Computed values

With r2SCAN meta-GGA, we obtain for Hf2 Mg1 Pt2 [No. 127] a Hf 5d electron count per atom (filled states) of 3.1, a centre of gravity of the occupied Hf 5d states with respect to the Fermi energy of -2.76 eV, a Pt 5d electron count per atom (filled states) of 8.9 and a centre of gravity of the occupied Pt 5d states with respect to the Fermi energy of -4.09 eV.